First-principles data

Within TASK, an As dangling bond (backed by two Ga and one In) with O in place of the As near the interface of Al2O3 on In0.5Ga0.5As(110) (1.0 Å into the In0.5Ga0.5As from interface 2, the lower (110) face of In0.5Ga0.5As against Al2O3) (remark: one site in one model; one charge is only metastable; the defect moves or rebonds away from this site; a nearby site is lower; a lower state of another sort isn't counted; includes a wider rearrangement of the stack; the same calculation in HSE06 missed its lab check) is found to have a (0/-1) charge transition level above the VBM of In0.5Ga0.5As of 1.12 eV.

Within TASK, V_As near the In0.5Ga0.5As/InP(001) interface, with the In0.5Ga0.5As pseudomorphic (3.7 Å into the In0.5Ga0.5As from interface 1, at a site bonded to 2 Ga + 2 In) (remark: one site in one model; a metastable level in HSE06; the same calculation in HSE06 missed its lab check) is found to have a (+1/0) charge transition level above the VBM of In0.5Ga0.5As of 0.69 eV.